Formula; Space group; experiment; Functional; Formation energy per atom [eV per atom]
NH4BAsO4F; Cc; -; r²SCAN+rVV10; -1.45
Ni5CuZn3; P-62m; -; r²SCAN; -0.08
Ni4In3Ga2; C2/m; -; r²SCAN; -0.20
BaAlTaO5; C2/c; -; r²SCAN; -3.27
carbon tetrachloride phase III; -; -; r²SCAN+rVV10; -0.31
HfTaCo4; F-43m; -; r²SCAN; -0.15
ZrSi2; Pnma; ZrSi2 (Cmcm): formation enthalpy -158.99 kJ/mol, or -0.54928 eV/atom; r²SCAN; -0.59
Ba2YCu2InO7; P4/mmm; -; r²SCAN+U; -2.26
KOsTeO6; P312; -; r²SCAN; -1.30
AcBrCl2; Pm; -; r²SCAN+rVV10; -2.77
Ti2Zn3; I4/mmm; -; r²SCAN; -0.25
Gd2NF3; C2/m; -; r²SCAN; -3.54
Hf6RhSn2; P-62m; -; r²SCAN; -0.50
C16H13Cl; P-1; -; r²SCAN+rVV10; 0.04
La5MgIn3; P63/mcm; -; r²SCAN; -0.47
Ca2Pd2Sn; Fdd2; -; r²SCAN; -0.81